Computed values

crystal, space group, system, method, remark, result
HfO2, Pca21, "Sc on Hf's site next to interstitial H, in its lowest form at each charge", DFT-HSE06, not checked against measurements, "defect relaxation volume for q = 0 1.6 Å³; formation energy sensitivity to equibiaxial tensile strain in the (001) plane for the defect with charge 0, ∂E_form/∂ε -16 meV/%; ∂E_form/∂ε for [100] uniaxial loading with free lateral relaxation, tensile strain positive, charge 0 -5 meV/%"
"initially bare tetragonal SrTiO3(001), SrO-ended, after replacing 5.0 O per nm² by S", -, cell area 1.21 nm², HSE06//r2SCAN+rVV10, -, "shift of the vacuum level from the unmodified surface, relative to the potential deep in the slab 2.85 eV"
SnSSe (Se-Sn-S from the top) on SnSe₂ in the AbC AbC stacking, -, "stacking written from the bottom layer up, anion sites capitalized, lattice mismatch fully accommodated by strain", optB86b-vdW, not checked against measurements, electrostatic potential of the top vacuum region relative to the bottom one 172.2 mV; ω_shear (rigid layers) 20.0 cm-1; rigid-layer compressional mode frequency 27.5 cm-1
Ga7AlAs8, F-43m, "P on Al's site, an ordered alloy", r2SCAN with HSE06 band edges, -, highest thermodynamically stable charge state 2 e; lowest value of q among the stable charge states 0.00 e
amorphous InGaO_x (In/Ga = 3/1), -, "O atom (bonded to 3 In and 1 Ga; 2.73 Å from the defect) at an O vacancy (charge +2; the missing O was bonded to 3 In and 1 Ga; nearest metals In at 2.2 Å, Ga at 2.2 Å, In at 2.3 Å, In at 2.5 Å and In at 3.3 Å)", LAK on r2SCAN geometries, such values missed their lab check; a learned potential made the glass; the structure isn't a minimum in HSE06, ¹⁷O NMR quadrupolar coupling parameter C_Q 1.96 MHz
"Si(100)-(2×1), with one Br on each dimer atom", -, "one impact of a neutral 50 eV Ar atom, incident along the normal, aimed at a point 0.1 Å from the highest Si atom, on a line that passes 0.77 Å from Br 2.1 Å above the top and 0.10 Å from Si at the top, slab at 0 K, depths below the host's highest atom, negative above it", r2SCAN molecular dynamics, "one trajectory, not a mean", kinetic energy of the target slab 24.8 fs into the simulation 19.03 eV; kinetic energy of the target slab 31.5 fs into the simulation 24.90 eV; kinetic energy of the target slab 56.5 fs into the simulation 39.00 eV; kinetic energy of the target slab 83.8 fs into the simulation 27.62 eV; kinetic energy of the target slab 118.8 fs into the simulation 25.07 eV; kinetic energy of the target slab 148.8 fs into the simulation 17.26 eV
Ru₄₅Mo₃₀N₂₅ (amorphous), -, amorphized by a melt-quench cycle, DFT-PBEsol, a learned potential made the glass, typical N–N NN distance 2.74 Å; typical N→Mo NN distance 2.02 Å; typical N→Ru NN distance 2.01 Å; typical Mo–Mo NN distance 2.76 Å; typical Mo→Ru NN distance 2.59 Å; typical Ru–Ru NN distance 2.56 Å
Si₄₆N₃₂C₂₆H₂₈ model of a-SiCN:H at 21 at% H, -, "reaction Si-C + H2 → Si-H + H-C of one molecule with one Si-C bond, at one bond of length 2.03 Å chosen for a low saddle-point energy, nearest neighbours 2 N and 2 C for the attacked Si and 4 Si for the leaving C (at 112°, 121° and 131° relative to the bond)", r2SCAN+rVV10, "barely checked against measurements; the glass is a bond-switching model; other bonds change too; this glass's gap and easiest reactions may be those of defects; probably about 0.2 eV too low, to judge by coupled cluster on molecules", reaction barrier measured from the free molecule and the empty glass 1.37 eV; energy barrier relative to the most stable pre-reaction complex at the bond 1.32 eV
O₂Si-back-bonded Si dangling bond near the SiO₂/Si(111) interface, -, "1.4 Å into the amorphous SiO2 from interface 1, total charge 0, reaction: Si-H + H2O → Si-OH + H2", RPBE, one path at one site in one model; not checked against measurements, "initial-state energy relative to the isolated neutral passivated site and gas-phase H₂O 0.43 eV; transition-state energy E_TS referenced to the isolated neutral passivated dangling bond and H₂O(g) 2.01 eV; energy of the reaction end point, taking the isolated charge-neutral passivated site plus H₂O(g) as zero 0.06 eV"
gas-phase dissociative ionization e⁻ + TeMe(NiPr2) → Te(NiPr2) + CH3⁺ + 2 e⁻, -, -, CCSD(T)//ωB97X-D3(BJ), not checked against measurements, thermodynamic energy threshold E_thr at 0 K 11.83 eV
SiO₂ (011̄2), #152, "α-quartz structure, 16.0 Å slab, relaxed in the 1×1 cell, cut between atomic planes 0.23 Å apart, with O outermost on one side and Si on the other", DFT-r2SCAN, "a lower magnetic state may have been missed; may depend on the slab's thickness; the slab may have begun to change phase, so it may depend on the thickness; the clean faces are a reconstruction, which may need heat to form; the indices depend on the axes' setting, which may be turned 180° about c from the usual one; on a k-mesh that may miss the band edges", calculated slab band gap including surface states 5.51 eV
single Pt adatom atop a coherently strained Cu monolayer on Pt(111), -, -, transition-state theory on PBEsol, "not checked against measurements; the added element's arrangement is assumed; the prefactor is assumed, and may be tenfold off", "surface-diffusion hop rate per path, lowest-barrier direction, 25 °C 4.6e+10 s⁻¹; surface-diffusion hop rate per path, lowest-barrier direction, 100 °C 1.5e+11 s⁻¹"
Si dangling bond with three C back bonds near the interface of SiO₂ on 4H-SiC{0001} polar faces, -, "0.8 Å into the 4H-SiC from interface 1, the Si face, (0001), of 4H-SiC against SiO2, total charge 0, reaction: Si-F + H2O → Si-OH + HF", HSE06 + transition-state theory with a kT/h prefactor, one path at one site in one model; the bonds that change differ from those named; not checked against measurements, "order of magnitude, log10(k/s⁻¹), of the forward rate with zero-point vibrational energy correction at 125 °C -20.0; order of magnitude, log10(k/s⁻¹), of the forward rate with zero-point vibrational energy correction at 400 °C -6.3; log10 of the ZPE-corrected reverse rate constant in s⁻¹ at 125 °C -15.4; log10 of the ZPE-corrected reverse rate constant in s⁻¹ at 400 °C -3.6"
Li-doped polar orthorhombic HfO₂ (Pca2₁) with Li on 6.25% of cation sites and charge-compensating vacancies on 4.69% of O sites, -, "cell relaxed to zero stress, single Hf₃₀Li₂O₆₁ SQS, all units switched together through Pbcm, oxygen penetrating the cation planes", DFT (LDA), the same calculation in r2SCAN+rVV10 missed its lab check; real films switch at far lower fields, "homogeneous-switching coercive field from the path's steepest slope, forward 21.4 MV/cm; intrinsic coercive field from the maximum slope of the switching path, backward 18.9 MV/cm"
"(100) surface of Si₀.₅Ge₀.₅, reconstructed p(2×2) with buckled dimers and initially bare, after adsorbing 13.1 H per square nanometre", -, "removal of one surface atom as SiH4(g), cell area 1.23 nm²", r2SCAN+rVV10, "not checked against measurements; a rebuilt layer, which a real surface needn't reach; an upper bound; one random arrangement of the alloy", "energy required for removal at the least strongly held site found, any ligands being taken from the surface 0.31 eV"
reaction Ir(acac)(CO)2* → Ir(CO)2* + acac* on Ir(211) precovered with 1.6 acac per nm², -, "1.82 nm² cell, acac: acetylacetonate", rev-vdW-DF2, "this method missed its lab check on clean surfaces' barriers; the layer has a lower arrangement that the search missed; the barrier may be too high, as the path starts above the reactants' lowest state; the layer rearranges into a higher form than its reference, and a lower one may exist; the search may have missed a lower arrangement of the layer", "E_a,app (from the gas-phase reactant) -3.09 eV; transition-state energy relative to that on the clean surface, both referenced to the gas phase 1.21 eV"
layered hexagonal (held flat) Al0.75Sc0.25N with Zr on 6.25% of the cation sites and compensating vacancies on 2.08% of the cation sites, -, "clamped to the wurtzite phase's (0001) plane at +1% biaxial strain, one quasi-random Al32Sc12Zr3N48 cell", r2SCAN+rVV10, -, "cell volume divided by the number of cation sites 21.12 Å³; axial ratio c/a 1.347; average in-plane normal stress, (σ_1 + σ_2)/2, tension positive -15.5 GPa"
CdI₂-type ZnBr₂ on PtSe₂ in antiparallel AbC AcB stacking, -, "stacking written from the bottom layer up, anion sites capitalized, lattice mismatch fully accommodated by strain", DFT (LDA), not checked against measurements, calculated energy band gap 1.38 eV
gas-phase protolysis Ta((CH3)3CN)(N(CH3)2)3 + HI → Ta((CH3)3CN)(N(CH3)2)2I + HN(CH3)2, -, -, ωB97X-D3(BJ), -, "Ta-I distance (new bond, first product) 2.68 Å; Ta–I Mayer bond order in the first product (new bond) 1.00; Hirshfeld atomic charge of tantalum in product 1 0.58 e; H–N internuclear separation for the new bond in the second-listed product 1.01 Å; MBO of the newly formed H–N bond in product 2 0.98"
reaction Ru(cymene)(chd)* + O* → Ru(chd)* + cyclo[C(CH(CH3)2)CH(O)CHC(CH3)CHCH]* on Ru(0001) precovered with 5.0 O per nm², -, "1.59 nm² cell, chd: 1,3-cyclohexadiene, cymene: p-cymene", RPBE//rev-vdW-DF2, "only an estimate, as no saddle converged; the clean surface's cell may differ in width; the clean surface's value is doubtful", "transition-state energy relative to that on the clean surface, both referenced to the gas phase 1.07 eV"
"gold adatom on a single layer of BiOCl in vacuum, with no substrate", -, -, rev-vdW-DF2, depends on the cell's size; the same atoms are lower as another defect; not checked against measurements, "zero-charge defect formation energy, bulk fcc gold reservoir 2.47 eV"
amorphous InGaO_x (In/Ga = 1/2), -, "O atom (bonded to 1 In and 2 Ga; 3.65 Å from the defect) at an O vacancy (charge +2; the missing O was bonded to 3 Ga; nearest metals Ga at 2.2 Å, Ga at 2.6 Å, Ga at 2.6 Å, Ga at 3.1 Å and Ga at 3.2 Å)", HSE06 on r2SCAN geometries, "such values missed their lab check; a learned potential made the glass; includes a lasting rearrangement of the glass; the sign means little, as η is near 1", ¹⁷O NMR quadrupolar coupling parameter C_Q -5.73 MHz
wurtzite-structure ZnS with 8.33% of its cation sites occupied by Ca, -, "zero stress, single Zn₄₄Ca₄S₄₈ SQS, monodomain state", DFT-r2SCAN, not checked against measurements, "piezoelectric charge constant d33 7.3 pm/V; piezoelectric charge constant d31 -3.2 pm/V; piezoelectric charge constant d15 -4.7 pm/V; effective piezoelectric coefficient d33,f of a clamped film along c 4.58 pm/V"
gas-phase dissociative electron attachment e⁻ + TaO(OH)(OtBu)2 → TaO(OtBu)2 + OH⁻, -, -, B2GP-PLYP-D3(BJ)//ωB97X-D3(BJ), not checked against measurements, thermodynamic energy threshold E_thr at 0 K 3.80 eV